DFT results

[GAM] YMnNiGe2 (I-4m2): average DOS within approximately ±0.2 eV of the Fermi level = 0.498 states/eV per atom, degree of spin polarisation around EF = -25.33 %, highest spin magnetic moment among all atomic sites = 3.618 μB
[HSE06] Cu3Ag (I4/mmm, #139): average DOS within approximately ±0.2 eV of the Fermi level = 0.216 states/eV per atom, avg. Fermi velocity vF = 14.23 10⁵ m/s
[TM] CrMoRu6 (P-6m2, #187), +1% uniaxial strain along [11-20]: average DOS within approximately ±0.2 eV of the Fermi level = 1.086 states/eV per atom
[PBEsol] Ni4CoSn (C2/m): average DOS within approximately ±0.2 eV of the Fermi level = 1.137 states/eV per atom, degree of spin polarisation around EF = -56.13 %, highest spin magnetic moment among all atomic sites = 1.367 μB
[rev-vdW-DF2] TiFeSe2F2 (Pm, #6): average DOS within approximately ±0.2 eV of the Fermi level = 0.712 states/eV per atom, degree of spin polarisation around EF = -82.29 %, highest spin magnetic moment among all atomic sites = 3.227 μB
[LDA] Y2FeNiGe4 (Amm2, #38): average DOS within approximately ±0.2 eV of the Fermi level = 0.643 states/eV per atom
[r2SCAN+D3(BJ)-ATM] TaAu5 (Cmmm, #65): average DOS within approximately ±0.2 eV of the Fermi level = 0.654 states/eV per atom
[PBEsol] Sr2PtZn (P21/m): average DOS within approximately ±0.2 eV of the Fermi level = 0.536 states/eV per atom